optB88-vdW//rev-vdW-DF2 run on surface reaction MoO(OH)Br₂(a) → MoO₂Br₂(a) + H(a) on the Si termination of hexagonal MoSi₂(10-11) (remark: this method puts whole depositions too far uphill) finished: reaction energy at infinite separation of the adsorbed species = -0.67 eV
r²SCAN+rVV10 run on clean Cu(111), reaction [C4H10N]* + Ru(EtCp)2 → EtCp* + [C4H10N]Ru(EtCp) (Ru(EtCp)2 = bis(ethylcyclopentadienyl)ruthenium) at a full inhibitor layer of butylamine (bound by BuNH2 → C4H10N* + ½ H2; 6.1 per nm²), less one molecule per cell,, 1.48 nm² supercell (remark: not checked against measurements; the reference layer relaxed to a lower form) finished: reaction energy from the separated reactants to the separated products = 2.81 eV
optB88-vdW//rev-vdW-DF2 run on reaction SiH₄* + F* → SiH₃* + HF* on Si-terminated tetragonal WSi₂(112) (remark: not checked against measurements) finished: reaction energy at infinite separation of the adsorbed species = 1.00 eV
rev-vdW-DF2 run on CH₃C(ads) → CH₃(ads) + C(ads) on mixed-terminated (Al/Co) CoAl(110) (remark: not checked against measurements) finished: reaction energy at infinite separation of the adsorbed species = 0.63 eV